Computed values

## CoNiKCl6 (P312)
r2SCAN+U+rVV10 results
width of the fully spin-polarized energy window below the VBM: 0.26 eV
opposite-spin conduction band edge above the CBM: 0.00 eV

## LuEu2S3 (P-3m1)
DFT-r2SCAN results
magnitude of the Lu quadrupole coupling constant: 203 MHz
highest Lu NQR frequency: 43.6 MHz

## C16H14N2OS (P21)
r2SCAN+rVV10 shifted to the HSE06 gap results
computed offset of the absorption onset above the band gap: 0.00 eV
direct optical absorption onset E_onset at 10 μm⁻¹: 2.75 eV
direct contribution to the absorption coefficient at 589 nm: 0.00 per μm
η_max of an ideal 0.5 μm thick solar cell (direct transitions only): 8.8 %

## Cu3Te2 (P21/m)
DFT-r2SCAN results
interband ε2 at 3 eV: 11
interband ε2 at 5 eV: 8.9